With DFT-HSE06, we obtain for interstitial O near the interface of amorphous Al2O3 on amorphous InGaZn4O7 (5.7 Å into the amorphous InGaZn4O7 from interface 1, bonded to 1 Ga + 2 Zn at charge +1, bonded to 3 Ga at charge -2) (remark: one site in one model; the defect moves or rebonds away from this site; this method missed its lab check; includes rebonding) a vertical charge transition level above the VBM of amorphous InGaZn₄O₇ (charge +1 → 0) of 2.79 eV, an E_relax after vertical transition (+1 → 0) of 1.66 eV and a mass-weighted atomic displacement on charge capture or emission, ΔQ (+1/0) of 6.9 amu^½ Å.